Within HSE06, cubic InOSc₃ [Pm-3m] (remark: doubtful: it includes the strain energy of another functional's geometry) is found to have a formation energy from the elements of -1.53 eV per atom.
Within vdW-DF3-opt1, orthorhombic CdMg₂SeTe₃Zn [Pmm2] is found to have a formation energy from the elements of -0.68 eV per atom.
Within SevenNet-0 (machine-learned potential), tetragonal BaNNbO₂ [P4mm] is found to have a formation energy from the elements of -2.20 eV per atom.
TiTe2 [I4/mmm] was studied in HSE06 (remark: doubtful: it includes the strain energy of another functional's geometry), where its formation energy from the elements equals -0.36 eV per atom. In experiments on TiTe2 (P-3m1), the formation enthalpy is -50.9 kcal/mol.